First-principles data

Within GGA-PBEsol, Cu substituting for Ru (site 2 of 2) in 6H-BaRuO3 (P63/mmc) (1 in 6) is found to have an average DOS within approximately ±0.4 eV of the Fermi level of 0.552 states/eV per atom, a degree of spin polarisation around EF of 6.09 %, a net μ_spin per cell of 1.289 μ_B and a max. atomic spin moment ms of 1.119 μ_B.
ordered ZnGa1.5Al0.5In (C2/m, No. 12) was studied in GGA-PBEsol, where its cell volume per atom equals 18.6 Å³ per atom.
Within r2SCAN+D3(BJ), Fe substituting for Nb in TaNbMo2S8 (Pmm2) (1 in 4) is found to have an energy of substitution of 2.10 eV.
Within r2SCAN meta-GGA, a neutral C vacancy (next to 1 Fe) in Y2FeC2 (C2/m) (30-atom cell) (remark: doubtful) is found to have an average DOS within approximately ±0.4 eV of the Fermi level of 0.504 states/eV per atom, a degree of spin polarisation around EF of -26.28 % and a net μ_spin per cell of 8.959 μ_B.
Within GGA-PBEsol, SrEuCa12 (R-3, No. 148) is found to have an average DOS within approximately ±0.4 eV of the Fermi level of 1.610 states/eV per atom, a degree of spin polarisation around EF of 16.18 %, a max. atomic spin moment ms of 7.135 μ_B and a mixing enthalpy with respect to R-3 EuCa6 and R-3 SrCa6 of 2.095 meV per atom.
Fe8Co2Si (C2/m, No. 12) was studied in PET-OMat-S (machine-learned potential), where its lowest optical phonon frequency at Γ (imaginary shown as negative) equals 134.2 cm^-1.
Within r2SCAN meta-GGA, a neutral Al vacancy (next to 6 Al and 6 Zr) in HfZr3Al2C2 (P3m1) (32-atom cell, from the pure elements) is found to have a ΔEf of 2.66 eV.
NiAlO4 (Pmmm) was studied in MACE-MPA-0 (machine-learned potential), where its cell volume per atom equals 9.2 Å³ per atom.
Within HISS, PbCdSn2S4 (Pm) is found to have an electron effective mass of 0.23 m_e.
Within HISS, the (101) surface of Ca2LaAu2 (P4/mbm) (7.6 Å film) (remark: doubtful: it includes the strain energy of another functional's geometry) is found to have a surface energy σ of 0.83 J/m^2.
Within HSE06 hybrid DFT, the (1 1 0) facet of HfIr5Al4 (P4/mmm, No. 123) (film thickness 8.4 Å) is found to have an electron work function of 4.88 eV.
Within WC, Pt substituting for B in AgBC4N4 (P-43m) (1 in 4) is found to have a net μ_spin per cell of 1 μ_B and a max. atomic spin moment ms of 0.134 μ_B.
A sheet of HfSeHBr (R3m) (2 layers) was studied in DFT-LDA, where its calculated smallest direct gap equals 0.911 eV.
Within r2SCAN meta-GGA, the (1 1 0) facet of Ag3Al7 (C2/m, No. 12) (film thickness 8.7 Å) is found to have an average DOS within approximately ±0.2 eV of the Fermi level of 0.300 states/eV per atom.
Co3Ni5Cu2 (P3m1) was studied in GGA-PBEsol, where its average DOS within approximately ±0.4 eV of the Fermi level equals 1.080 states/eV per atom, its degree of spin polarisation around EF equals -65.94 % and its max. atomic spin moment ms equals 1.740 μ_B.
Within PET-OMat-S (machine-learned potential), antimony substituting for germanium (Sb_Ge) in Ge2As2Te5 (P-3m1, No. 164) (on 1 of 8 sublattice sites) (remark: doubtful: it includes the strain energy of another functional's geometry) is found to have an energy of substitution of 0.16 eV.
Nitrogen substituting for carbon (N_C) in Ti6GaC (R-3, No. 148) (on 1 of 4 sublattice sites) was studied in HSE06 hybrid DFT (remark: doubtful: it includes the strain energy of another functional's geometry), where its energy of substitution equals -2.04 eV.
Within MS-PBEl, the (110) surface of Mg5In4Al (P4/mmm) (9.0 Å film) (remark: doubtful: it includes the strain energy of another functional's geometry) is found to have a surface energy σ of 0.65 J/m^2.
Within HSE06 hybrid DFT, arsenic substituting for phosphorus (As_P) (site 3 of 3) in Ga4Al3P7 (R3, No. 146) (on 1 of 21 sublattice sites) is found to have a calculated largest energy gap near the Fermi level of 2.270 eV and a calculated highest occupied to lowest unoccupied eigenvalue gap of 2.270 eV.
Au substituting for Ag (site 3 of 3) in Ca2Ag4ZnAl3 (P-4m2) (1 in 16) was studied in r2SCAN meta-GGA, where its lattice parameter along the a axis equals 4.329 Å, its c-axis length equals 10.97 Å, its doped-site bond distance d_avg, averaged over the 5 nearest neighbours equals 2.589 Å and its relative variation of the volume per atom equals -0.331 %.
Phosphorus substituting for sulfur (P_S) (site 6 of 8) in HfTi2SnS8 (P3m1, No. 156) (on 1 of 24 sublattice sites) was studied in HSE06+D3(BJ), where its calculated largest energy gap near the Fermi level equals 0.486 eV and its calculated highest occupied to lowest unoccupied eigenvalue gap equals 0.000 eV.
The (10-10) surface of MoVC2 (P-3m1) (5.0 Å film) was studied in r2SCAN+D3(BJ)-ATM, where its electron work function equals 4.41 eV.
Beryllium substituting for zinc (Be_Zn) in zinc blende ZnTe (on 1 of 16 sublattice sites) was studied in GGA-PBEsol, where its energy of substitution equals 0.19 eV.
Within HISS, NH4At (P-43m) is found to have a calculated energy gap of 3.61 eV.
A neutral Cu-on-Si antisite (next to 6 Cu, 2 Hf and 1 Ti) in Hf2TiCu4Si4 (C2/m) (33-atom cell) was studied in r2SCAN meta-GGA, where its mean radial displacement of the defect's first coordination shell (positive outward) equals 0.027 Å and its maximum change in position of a host atom equals 0.086 Å.
Within HSE06 hybrid DFT, a slab model of the (001) surface of LaPdIn2 (~11 Å thick, outermost In replaced by Sn) is found to have an average DOS within approximately ±0.2 eV of the Fermi level of 0.464 states/eV per atom.
Mo6Cr7 (R-3m, No. 166) was studied in GGA-PBEsol, where its formation enthalpy equals 0.09 eV per atom.
Within r2SCAN meta-GGA, Sn substituting for Ga (site 1 of 2) in ZnGa4GeN6 (Cm) (1 in 12) is found to have a lattice parameter along the a axis of 5.569 Å, a b of 9.653 Å, a c-axis length of 5.226 Å, a doped-site bond distance d_avg, averaged over the 4 nearest neighbours of 2.113 Å and a relative variation of the volume per atom of 2.743 %.
Within SevenNet-l3i5 (machine-learned potential), a neutral carbon interstitial (C_i) in CoPt6Sn (P4/mmm, No. 123) (pure-element reservoirs, 32-atom supercell) is found to have a ΔEf of 1.89 eV.
Within vdW-DF-cx, the (1 0 0) facet of HfWO4 (P4/nmm, No. 129) (film thickness 3.5 Å) (remark: doubtful: the cells may differ in a second way, such as a distortion that only some of them made, so their differences needn't come from the stated change) is found to have a calculated energy gap of 0.25 eV.
A slab model of the (101) surface of LaRu2Sb2 (thickness t ≈ 8 Å (ordered-cell indices), Bi substitution at the outermost Sb sites) was studied in MS0, where its electron work function equals 4.29 eV.
Within PET-OMat-S (machine-learned potential), a neutral Nb vacancy in Nb2CSe2 (P-3m1) (35-atom cell, from the pure elements) (remark: doubtful: it includes the strain energy of another functional's geometry) is found to have a ΔEf of 4.70 eV.